Calculated properties

HSE06@PBE predicts that Na2LiAlH6 (Fm-3m) (-2% uniaxial strain along [110]) has a calculated band-gap energy of 3.7 eV. DFT (LDA) gives FeNi3B2 (Fmm2) a net spin moment of 0.3 μ_B/atom. HSEsol predicts that CoSi (P2_13) (same cell size and shape as RhSi) has a calculated band-gap energy of 0.0 eV. MACE-MPA-0 (machine-learned potential) predicts that a 2D sheet of BiSbS3 has an in-plane ⟨Y_2D⟩ of 49.63 N/m. DFT-r2SCAN predicts that TaVN2 (P3m1) (-1% strain applied along the [0001] axis) has an average volume per atom of 11 Å3/atom. DFT-PBE predicts that Mn3GaP (Pm-3m) (remark: not the ground state) has a net spin moment of 2.0 μ_B/atom. PET-OMat-S (machine-learned potential) predicts that AgSbSe2 (P4/mmm) (-0.75% uniaxial strain along [110]) has a strain-induced change in total energy of 0.409 meV per atom and an axial stress under uniaxial loading (tensile positive) of -0.703 GPa. DFT-PBEsol gives ZnHfP2 (R3m) an average volume per atom of 22 Å3/atom. DFT (LDA) gives SrCaTiSnO6 (I-4) an electron effective mass m* of 0.64 m_e. DFT (LDA) gives KBe2BO3F2 (R32) (under an applied pressure of 5 GPa) a calculated direct gap E_g,dir of 7.143 eV. PBE+D3(BJ) gives Sn3S5Se (Cm) (shear strain of +1.5% between the [100] and [010] directions) a mean nearest-neighbour distance of 2.588 Å, a shortest Sn–X distance (X in the first shell) of 2.564 Å and a distance from tin to the furthest atom in its first coordination sphere of 2.701 Å. DFT-PBEsol predicts that Sc2Ti2O7 (Fd-3m) has an average volume per atom of 11 Å3/atom. DFT-PBE predicts that Ba2HfTe4 (I4/mmm) (remark: doubtful) has a density of states within about 0.2 eV of the Fermi energy of 0.083 states/eV per atom. PW91 gives TiMoAl4 (Amm2) an E_form of -0.3 eV/atom. DFT-PBEsol gives AlBa2NbO6 (P4/mmm) (remark: doubtful) an electron effective mass m* of 0.41 m_e. r2SCAN+rVV10 gives Re2WMoTe8 (Pm) an average volume per atom of 26 Å3/atom.